bromine-modified monoclinic HfO2(-111) (formerly bare, O substituted by 2 Br, 3.1 per nm²), recoil ejection of HfBr2 from the surface, 30.62 eV recoil along the outward surface normal applied to HfBr2 as a unit, bridging ligands included, 4 Hf-O and 3 Br-Hf surface bonds, Hf 2.50 Å beneath the topmost atom, 1.31 nm² supercell, T = 0 K, single MD trajectory, fragment taken as the kicked atoms with any ligands carried along, less any that detached / r2SCAN molecular dynamics / rise of the departing fragment at 312.98 fs 6.52 angstrom